DFT results

- cubic titanium disulfide (space group Fd-3m, No. 227): GFN1-xTB (tight binding) calculated band gap 0.28 eV [observed: TiS2 (CdI2 type, P-3m1): band gap = 0.3 eV (single crystal)]
- L10 NiPd: HSE06 hybrid DFT calculated band gap 0.00 eV
- Zr2Nb (space group I4/mmm): r2SCAN meta-GGA calculated band gap 0.00 eV
- tetragonal MoPt (space group P4/nmm, No. 129): HSEsol calculated band gap 0.00 eV
- tetragonal Cs2SrCl4 (space group I4/mmm, No. 139): r2SCAN meta-GGA calculated band gap 5.55 eV
- trigonal CaSbAsO6 (space group P312, No. 149): DD-PBE0 calculated band gap 6.29 eV
- trigonal Y3As2Bi (space group P-3m1, No. 164): HSE06 hybrid DFT calculated band gap 0.00 eV
- rocksalt hafnium carbide (space group Fm-3m, No. 225): HSE06 hybrid DFT calculated band gap 0.00 eV
- rhombohedral Mn4HgSTe4 (space group R3m, No. 160), same cell size and shape as Mg4HgSTe4: HSE06 hybrid DFT calculated band gap 0.91 eV
- orthorhombic KRbMg2Ag2Te4 (space group C222, No. 21): HSE06 hybrid DFT calculated band gap 2.24 eV
- monoclinic MgCu2SiSeTe3 (space group Cm, No. 8): DD-r2SCANH calculated band gap 1.74 eV
- tetragonal HfTiSn2 (space group P4/mmm, No. 123), same cell size and shape as HfTiAl2: HSE06 hybrid DFT calculated band gap 0.00 eV
- tetragonal YCu2GeP (space group I4mm, No. 107): LAK calculated band gap 0.00 eV
- tetragonal Ti2Ru3Al (space group P4/mmm, No. 123), under biaxial strain of +3.6% in the (001) plane, other dimensions fixed: r2SCAN meta-GGA calculated band gap 0.00 eV
- tetragonal TaNbWRu (space group P4mm, No. 99): r2SCAN meta-GGA calculated band gap 0.00 eV
- monoclinic SbNTe (space group P21/c, No. 14), under biaxial strain of +3% in the (001) plane: DD-RSH-CAM+SOC calculated band gap 1.24 eV